Formula	Symmetry	Theory	Calculated band gap [eV]
Mg3(PO4)2	P-1	DFT-r2SCAN	5.92
titanium vanadium nitride Ti2V2N3	#12	DFT-HSE06	0.00